Calculated properties

Compound, Symmetry, Case, Functional, Remark, Result
(110)-oriented Si with an otherwise H-saturated surface, -, "reaction SiH2CH3* + H* → SiH2* + CH4(g) (elimination from an adsorbed fragment; the group's CH3 leaves with the other site's H) at two bonded surface atoms (Si-SiH2CH3 and Si-H), 1.25 nm² cell", HSE06-D3(BJ)//r2SCAN+rVV10, not checked against measurements; other bonds change too; the path's product lies well above the lowest, reaction energy (to the separated products) 2.36 eV; desorption energy of the gaseous product 0.14 eV
the reaction CH2CHCHCH2O* → CH2CHCHCHO* + H* on Ru(0001), -, -, optB88-vdW//rev-vdW-DF2, not checked against measurements, reaction energy (each species adsorbed separately) -0.34 eV
5-coordinated surface site of ScF3 (100), -, "reaction Sc* + 3 F* + 2 CH4(g) → Sc vacancy + ScF(CH3)2(g) + 2 HF(g) at a top Sc atom (originally bonded to 5 F), 1.62 nm² cell", HSE06-D3(BJ)//r2SCAN+rVV10, r2SCAN+rVV10 missed its lab check on which materials etch; the vacancy's form may be peculiar to r2SCAN+rVV10, overall reaction energy per atom removed 10.96 eV
H2O2 oxidation of the Ge–Ge linkage of GeF3-GeH3 (a molecular model of germanium) in water, -, "3 further explicit waters, etchant at 1 mol/L, multistep oxidation", ωB97M-V/SMD//B3LYP-D4, "this method missed its lab check; B3LYP-D4 and ωB97M-V disagree, so the saddle may be misplaced; ωB97M-V's barriers for Ge and SiGe are far above those from measured etch rates", gas-phase electronic part of the Gibbs energy barrier at 25 °C 45.3 kJ/mol; continuum solvation part of the Gibbs energy barrier at 25 °C 1.9 kJ/mol; zero-point part of the Gibbs energy barrier at 25 °C -7.6 kJ/mol; thermal enthalpy part of the Gibbs energy barrier at 25 °C 2.3 kJ/mol; entropic (-TΔS) part of the Gibbs energy barrier at 25 °C 46.2 kJ/mol
gas-phase reaction Ru(C2H5)Cp(CO)2 + Si(OH)(OSiH3)3 → RuCp(OH)(CO)2 + Si(OSiH3)3(CH2CH3), -, second reactant: a molecular model of a lone silanol; surface modeled: silica, PBE0-D3(BJ)//ωB97X-D3(BJ), not checked against measurements, reaction enthalpy at 298 K 129.2 kJ/mol
"In-Ga-Zn oxide (amorphous, 4:2:3 metal atomic ratio)", -, "In atom (bonded to 6 O at 2.09 to 2.42 Å), defect-free, quenched sample 3", r²SCAN, "such values missed their lab check, which had only other elements; a learned potential made the glass", quadrupole coupling C_Q of ¹¹⁵In 95 MHz; field-gradient asymmetry η 0.89
am-InGaZnO4, -, "O atom (neighbours Ga at 1.84 Å (which has 4 O), Ga at 1.89 Å (5 O), In at 2.14 Å (6 O)), defect-free, quenched sample 7, 1 eV broadening, energy scale calibrated to ZnO's measured peak", r2SCAN with a full core hole, such values missed their lab check; a learned potential made the glass, onset of the O K-edge absorption (where the cross-section reaches 0.25 Mb) 532.68 eV; centroid of the O K-edge absorption (over 528 to 548 eV) 538.59 eV; peak energy of the O K-edge absorption (1st of 3 peaks) 535.5 eV; peak energy of the O K-edge absorption (2nd of 3 peaks) 538.2 eV; peak energy of the O K-edge absorption (3rd of 3 peaks) 541.6 eV
gas-phase reaction CoCl2(tmeda) → CoCl2 + tmeda, -, tmeda: tetramethylethylenediamine, ωB97M-V//PBE0-D3(BJ), "not checked against measurements; unsure, as CCSD(T) disagrees", bond dissociation enthalpy at 298 K 213.7 kJ/mol; Gibbs energy of reaction at 298 K and 1 bar 162 kJ/mol; Gibbs energy of reaction at 500 K and 1 bar 127 kJ/mol; Gibbs energy of reaction at 700 K and 1 bar 92 kJ/mol
one additional H atom incorporated in an amorphous WSi2 matrix, -, "mean over cells, without zero-point energy", r²SCAN, not checked against measurements; a cell of the glass isn't fully settled; the chain of hops may not join up in DFT; for H in metallic glasses such barriers are mostly above the measured ones; a learned potential made the glass, "activation energy of permeation (per atom, from H2 gas) 1.09 eV; activation energy of diffusion 1.05 eV"
SiClI3/NiSi(111) with mixed Ni/Si termination, -, -, r2SCAN+rVV10//rev-vdW-DF2, the same calculation in rev-vdW-DF2 missed its lab check on binding energies, harmonic free energy of adsorption at 10 Pa (200 °C) 0.55 eV; harmonic free energy of adsorption at 10 Pa (300 °C) 0.82 eV; harmonic free energy of adsorption at 10 Pa (400 °C) 1.08 eV
amorphous SiO2 surface bearing 4.1 OH groups per nm², -, "reaction O-H* + MoO2Cl2 → O-MoO2Cl* + HCl at a full inhibitor layer of 1,3-diisopropylimidazol-2-ylidene (bound by IiPr + H* → C9H17N2*; 0.7 per nm²), 1.45 nm² cell", optB88-vdW//r2SCAN+rVV10, not checked against measurements; one patch of a glass that a learned potential made; the slab has a lower form, reaction energy (from the separated reactants to the separated products) -0.81 eV
CCHCHC dissociation into CHCHC and atomic C on the Al-terminated (001) surface of θ-CuAl2, -, -, harmonic transition-state theory on rev-vdW-DF2, this method missed its lab check on barriers, "log10 of the forward rate constant in s⁻¹ (200 °C) 0.8; log10 of the forward rate constant in s⁻¹ (300 °C) 3.0; log10 of the forward rate constant in s⁻¹ (400 °C) 4.5; log10 of the backward rate constant in s⁻¹ (300 °C, per site at unit coverages) 4.6"
ZrO2, Pca21, Zr-site Mn (Mn(Zr)), r2SCAN with HSE06 band edges, this method missed its lab check on levels, zero phonon line (hole capture at charge -2) 2.99 eV; relaxation energy (hole capture at charge -2) 1.12 eV; mean phonon energy (hole capture at charge -2) 55 meV; lower bound on the Huang Rhys factor (hole capture at charge -2) 20.2; classical barrier to nonradiative capture (hole capture at charge -2) 0.78 eV; emission width at 300 K (hole capture at charge -2) 0.66 eV
Cu, Fm-3m, "in compression along [100], other stresses relaxed", r²SCAN, -, volume change (at 8% compressive strain) -0.5 %; volume change (at 8.3% compressive strain) -0.5 %; volume change (at 8.6% compressive strain) -0.5 %; volume change (at 10% compressive strain) -0.4 %; volume change (at 12% compressive strain) -0.3 %
amorphous Al2O3 surface bearing 7.2 OH groups per nm², -, "reaction [C2H5O]* + Hf(NMe2)4 → NMe2* + [C2H5O]Hf(NMe2)3 (Hf(NMe2)4 = tetrakis(dimethylamido)hafnium) at a full inhibitor layer of ethanol (bound by EtOH + OH* → C2H5O* + H2O; 5.4 per nm²), 1.11 nm² cell", r2SCAN+rVV10, not checked against measurements; in the adsorbed product the ligand only bridges to the surface; one patch of a glass that a learned potential made; the slab has a lower form, reaction energy (from the separated reactants to the adsorbed products) -0.12 eV
Cu2O(100) with 5.6 bridging OH per nm² (a model of copper's native oxide), -, "reaction O-[C3H9Si]* + Ru(EtCp)2 → O-Ru(EtCp)* + [C3H9Si]EtCp (Ru(EtCp)2 = bis(ethylcyclopentadienyl)ruthenium) at a full inhibitor layer of (dimethylamino)trimethylsilane (bound by SiMe3(NMe2) + H* → SiC3H9* + C2H7N; 2.8 per nm²), less one molecule per cell,, 1.43 nm² cell", rev-vdW-DF2//r2SCAN+rVV10, "not checked against measurements; from a constrained structure, not a true saddle", transition-state energy (relative to the separated reactants) 4.42 eV; activation barrier (from the adsorbed state) 5.15 eV
shorted capacitor of monoclinic (P21/c) HfO2 (001) between Si-ended CoSi2(001) electrodes, -, "8 cation planes thick, clamped to the polar phase's lattice, twofold axis a along the polar phase's long axis, fluorite-type CoSi2 strained to fit the film, abrupt single-domain model", TASK on r2SCAN+rVV10 geometries, not checked against measurements; the electrode is strained by up to 5.6%, out-of-plane electric field in the film (magnitude) 0.0 MV/cm
SiO2/Si(001) (model 2), -, O atom (bonded to 2 Si at 1.59 Å with an angle of 163°; 3.6 Å from the defect's centre; 3.9 Å into the amorphous SiO2 from the interface) at an O vacancy (charge 0; 2.5 Å into the amorphous SiO2 from the interface) in a stack, PBEsol ΔSCF on HSE06 geometries, atoms' shifts narrowly missed their lab check; one small model of the interface, core-level O 1s binding-energy shift (relative to the same atom without the defect) -0.09 eV; initial-state part of the O 1s shift (relative to the same atom without the defect) -0.08 eV; final-state (screening) part of the O 1s shift (relative to the same atom without the defect) -0.01 eV
single ruthenium adatom on suspended monolayer MoSe2 (1H polytype) without defects, -, -, rev-vdW-DF2 on r2SCAN+rVV10 geometries, not checked against measurements, barrier to pass through the sheet from where it lands 1.00 eV
gaseous Si(nBu)Cl3, -, name: butyltrichlorosilane, PBE0-D3(BJ)//ωB97X-D3(BJ), not checked against measurements, vertical ionization energy 10.42 eV; adiabatic ionization energy 9.68 eV; anion vertical detachment energy 2.54 eV
reaction Mo((CH3)3CN)2(N(CH3)2)2* → Mo(CH3C(CH2)(CH3)N)((CH3)3CN)(N(CH3)2)2* + H* on Mo(111), -, -, optB88-vdW//rev-vdW-DF2, this method puts whole depositions too far uphill, reaction energy (each species adsorbed separately) -0.27 eV
the reaction CoCp(CO)2* + H* → Co(CO)2* + CpH* on Co/Si-terminated CoSi2(110), -, -, rev-vdW-DF2, this method puts whole depositions too far uphill, reaction energy (each species adsorbed separately) -0.83 eV
a free-standing (001) film of 4 cation layers cut from polar orthorhombic (Pca21) HfO2, -, "polar axis c, with 2 H2O taken up on each face per 26 Å² cell", r2SCAN+rVV10, not checked against measurements; it may have no barrier to the lower form; only metastable, mean cation Bader charge in cation layer 1 (counted from the polarization's positive face) 2.66 e; mean cation Bader charge in cation layer 2 (counted from the polarization's positive face) 2.66 e; mean cation Bader charge in cation layer 3 (counted from the polarization's positive face) 2.67 e; mean cation Bader charge in cation layer 4 (counted from the polarization's positive face) 2.68 e
wurtzite Al0.67Sc0.33N with 16.7% Y on the cation sublattice, -, "(0001) film at -2% biaxial strain, one quasi-random Al24Sc16Y8N48 cell", r2SCAN+rVV10, -, effective coordination number of Al 4.0; mean bond length of Al 1.909 Å; effective coordination number of Sc 4.0; mean bond length of Sc 2.085 Å; effective coordination number of Y 4.0; mean bond length of Y 2.213 Å